Simulation summary

According to ωB97M-V/SMD//B3LYP-D4 with no outer waters, [SeO3]²⁻ in aqueous solution (trigonal pyramidal, singlet) has a Wiberg bond order from Se to oxo of 0.95.